Crystal  Space group  Method  Magnetic moment [μB per atom]
ordered MnSb₀.₅As₀.₅  P-6m2, no. 187  r²SCAN  1.9
VCs₂I₅  Fmm2, no. 42  r2SCAN+U+rVV10  0.0